Computed values

Compound & System & Theory & Remark & Result \\
\hline
rutile TiO2 with 2 Ga for Ti and 1 O vacancy in 8 formula units & lowest arrangement found, (001) film at -2% biaxial strain, space group Cm, the ideal rutile cell's axes a ≤ b, single domain at 0 K and fixed strain & DFT (LDA) & the same calculation in r2SCAN+rVV10 missed its lab check; functionals disagree on whether it's polar; undoped rutile TiO2 comes out much too soft & Tr(ε$_{static}$)/3 220; out-of-plane ε(0) 52.2; static dielectric constant along a 305; static permittivity in the b direction 305; total (ionic + electronic) dielectric constant in the c direction 52.2 \\
Y substituting for Zr paired with an O vacancy at the 180° domain wall on (010) in polar orthorhombic (Pca2₁) ZrO$_2$ & same tetragonal distortion in both domains, no polar-layer offset, q = +1, complex at nonpolar parent coordinates (0, 0, 0) and (0.25, -0.25, 0.25), 3-coordinate O site, 54 Å² of DW per complex, DW motion without O leaving its cation tetrahedron & HSE06 on r2SCAN+rVV10 geometries & not checked against measurements; the defect's form is only metastable; the wall slides freely from some places; uncorrected for its images' field, which can attract the wall & ΔE$_{barrier}$ for the DW to pass the defect, overall, easier direction 0.449 eV; largest overall uphill energy for the domain wall to get past the defect, harder of the two directions 0.482 eV \\